Computed values

[rev-vdW-DF2] the reaction Ru(C2H4)Cp(CO)2* → RuCp(CO)2* + C2H4* on Ru(0001) (remark: this method missed its lab check; the barrier may be far too high, as the path may not begin at the reactant's lowest pose): barrier height from the adsorbed reactant to the transition state = 1.17 eV
[optB88-vdW//rev-vdW-DF2] H atom transfer from adsorbed CH3NCH2 to the Si-terminated NbSi2(10-12) surface, leaving CH3NCH* (remark: the same calculation in rev-vdW-DF2 missed its lab check): barrier height from the adsorbed reactant to the transition state = 0.71 eV, transition-state energy referenced to the vapor-phase reactant = -1.13 eV
[optB88-vdW//rev-vdW-DF2] reaction cyclo[CCHCHCHCH]* → CHCHCHCHC* on Ni/Si-terminated NiSi(010) (axes b < a < c) (remark: the same calculation in rev-vdW-DF2 missed its lab check): barrier height from the adsorbed reactant to the transition state = 1.49 eV
[rev-vdW-DF2] Al(C2H5)3I* → Al(C2H5)3* + I* on Al/Sc-terminated Al3Sc(111) (remark: this method missed its lab check): barrier height from the adsorbed reactant to the transition state = 0.07 eV
[r²SCAN+rVV10//rev-vdW-DF2] decomposition of surface-bound C2H6 to surface-bound C2H5 and hydrogen adatom on Mo(111) (remark: the same calculation in rev-vdW-DF2 missed its lab check): barrier height from the adsorbed reactant to the transition state = 0.59 eV, transition-state energy referenced to the vapor-phase reactant = 0.18 eV
[optB88-vdW//rev-vdW-DF2] the reaction Ru(CH3C(O)CC(CH3)O)(acac)(CO)2* → Ru(acac)(CO)2* + CH3C(O)CC(CH3)O* on Al-terminated RuAl(100), acac: acetylacetonate (remark: the same calculation in rev-vdW-DF2 missed its lab check; a bond is so stretched that an adsorbate may be little more than its pieces; the barrier may be too low, as DFT didn't follow the whole path): barrier height from the adsorbed reactant to the transition state = 0.49 eV
[optB88-vdW//rev-vdW-DF2] COH* → OH* + C* on Al/Rh-terminated RhAl(110) (remark: the same calculation in rev-vdW-DF2 missed its lab check): barrier height from the adsorbed reactant to the transition state = 0.89 eV
[r²SCAN+rVV10//rev-vdW-DF2] the reaction SiCl2N(CH3)2* → SiClN(CH3)2* + Cl* on Si-terminated C54-TiSi2(111) (remark: the same calculation in rev-vdW-DF2 missed its lab check): barrier height from the adsorbed reactant to the transition state = 0.76 eV
[optB88-vdW//rev-vdW-DF2] HCl(ads) → Cl(ads) + H(ads) on RuSi(110) (CsCl type, Ru/Si termination) (remark: the same calculation in rev-vdW-DF2 missed its lab check): barrier height from the adsorbed reactant to the transition state = 0.08 eV, transition-state energy referenced to the vapor-phase reactant = -0.17 eV
[rev-vdW-DF2] reaction Ir(acac)(CO)2* → Ir(CH3C(O)CC(CH3)O)(CO)2* + H* on Ir(211), acac: acetylacetonate (remark: this method missed its lab check): barrier height from the adsorbed reactant to the transition state = 1.04 eV, transition-state energy referenced to the vapor-phase reactant = -3.32 eV
[rev-vdW-DF2] the reaction CH3N(CH3)CH2CN(CH2)CH3* → CH3N(CH3)CH2CN(CH)CH3* + H* on Al/Co-terminated CoAl(110) (remark: this method missed its lab check): barrier height from the adsorbed reactant to the transition state = 0.36 eV
[RPBE//rev-vdW-DF2] bond scission of adsorbed Al(CH3)2ClI that gives Al(CH3)ClI* and CH3* on the Al-terminated (110) surface of Al3Ti (remark: further bonds break past the saddle): barrier height from the adsorbed reactant to the transition state = 0.99 eV